With SCAN+rVV10, we obtain for a neutral rhodium vacancy (VRh) in Ni4RhSc (space group F-43m) (24-atom supercell) an electronic density of states near the Fermi level (within about 0.4 eV) of 1.061 states/eV per atom, a spin polarisation in the vicinity of the Fermi level of -47.16 %, a net μ_spin per cell of 9.241 μB and a largest local magnetic moment (spin contribution) of 0.662 μB.
With PBEsol, we obtain for cadmium at the palladium position (CdPd) in Pd2Pt9Ti (space group P4/mmm) (on 1 of 4 sublattice sites) an electronic density of states near the Fermi level (within about 0.4 eV) of 1.000 states/eV per atom.
With PBEsol, we obtain for HgAg4Ge2S7 (space group Cc) a formation energy per atom of -0.24 eV atom⁻¹.
Calculations on a neutral boron vacancy (VB) in Ni8ZrLaB2 (space group P6/mmm) (36-atom supercell) with vdW-DF yield an electronic density of states near the Fermi level (within about 0.4 eV) of 0.632 states/eV per atom.
With rev-vdW-DF2, we obtain for a neutral H interstitial in Al3N2As (space group P63mc) (48-atom cell) an electronic density of states near the Fermi level (within about 0.4 eV) of 0.082 states/eV per atom.
With r2SCAN, we obtain for the (11-20) surface of VWTaC3 (space group P3m1) (6.1 Å film) an electron work function of 4.36 eV.
Calculations on a neutral gallium vacancy (VGa) in Al5Ga2InN8 (space group P-4m2) (32-atom supercell) with DSH yield a calculated E_LUMO − E_HOMO of 1.906 eV, a net μ_spin per cell of 3 μB and a largest local magnetic moment (spin contribution) of 0.652 μB.
With HSE06, we obtain for Sn2Zn2PAs3 (space group P1) a calculated E_gap of 0.99 eV.
Calculations on PtSeTe(010) surface (space group P21/m) (3.9 Å thick) with r2SCAN (remark: doubtful: it includes the strain energy of another functional's geometry) yield a surface formation energy of 0.62 J m-2.
Calculations on a neutral silver-on-zirconium antisite defect (AgZr) in Al2AgZr2 (space group P4/mbm) (40-atom supercell) with PBEsol yield an electronic density of states near the Fermi level (within about 0.4 eV) of 0.533 states/eV per atom.
Calculations on a neutral oxygen vacancy (Vac_O) (next to 1 V) in VMoSr4O8 (space group Cmmm) (28-atom supercell) with optPBE-vdW yield an electronic density of states near the Fermi level (within about 0.4 eV) of 0.360 states/eV per atom, a spin polarisation in the vicinity of the Fermi level of 20.34 %, a net μ_spin per cell of 4.42 μB and a largest local magnetic moment (spin contribution) of 1.281 μB.
Calculations on the neutral indium self-interstitial (In_i) in InRh2Zr2 (space group P4/mbm) (30-atom supercell) with BEEF-vdW yield an electronic density of states near the Fermi level (within about 0.4 eV) of 0.654 states/eV per atom.
With r2SCAN, we obtain for a neutral platinum vacancy (VPt) (site 3 of 3) in Pt3PdGe2 (space group Pmc21) (24-atom supercell) an electronic density of states near the Fermi level (within about 0.4 eV) of 0.214 states/eV per atom.
Calculations on In4Eu(110) surface (space group C2/m) (8.8 Å thick) with r2SCAN yield an electron work function of 3.62 eV.
With PET-MAD-S 1.6 (machine-learned potential), we obtain for Sn3In (space group P-6m2) a mean atomic volume of 26.8 Å3/atom.
With optPBE-vdW, we obtain for BiZnFr(11-20) surface (space group P-6m2) (11.7 Å thick) (remark: doubtful: it includes the strain energy of another functional's geometry) a surface formation energy of 0.31 J m-2.